Computed values

oxygen vacancy containing a single hydrogen atom, amorphous InGaZnO<sub>4</sub>, 3 K/ps cooling (mean across sites) was studied in HSE (remark: a learned potential made the glass; not checked against measurements; the RPA puts such levels lower in energy; leaves out sites that trap nothing, so probably too deep for the whole film; some of its traps are shallow in r2SCAN, and may ionise in a larger cell), where its (+/-) level's depth below the conduction band minimum equals -0.74 eV and its E<sub>CBM</sub> − ε(+1/-1), with any energy-lowering hop made in each charge state equals -0.85 eV.
N-doped amorphous Ga-Zn-O (one N_O, Ga:Zn = 1:5) (on O site, pre-defect bond distances 1.82 Å to Ga and 1.96/2.02/2.38 Å to Zn) was studied in HSE (remark: a learned potential made the glass; not checked against measurements, and a related check on crystals missed; a single hole may be bound too weakly; one site in one model), where its (+/0) level's depth below the conduction band minimum equals 1.32 eV, its (0/-) level's depth below the conduction band minimum equals 1.04 eV, its (+/0) level relative to the valence band maximum equals 1.16 eV and its (0/-) level relative to the valence band maximum equals 1.43 eV.
Within HISS, chlorine substituting for oxygen in amorphous indium gallium zinc oxide (In:Ga:Zn = 1:1:4) (O site with Ga–O = 1.82 Å and Zn–O = 1.90, 1.94 Å before defect formation) (remark: a learned potential made the glass; not checked against measurements; one site in one model) is found to have a (+/-) level's depth below the conduction band minimum of -0.07 eV.
Within HSE06 (relaxed in HSE06), interstitial H in amorphous In-Ga-Zn oxide (In:Ga:Zn = 5:1:3) (168-atom sample no. 3) (remark: a learned potential made the glass; not checked against measurements; the RPA puts such levels lower in energy) is found to have a (+1/-1) transition level below the conduction band minimum (most stable site for each charge state, hydride only for charge -1) of -1.27 eV and an E<sub>CBM</sub> − ε(+1/-1), each charge state in its own ground-state site of -1.00 eV.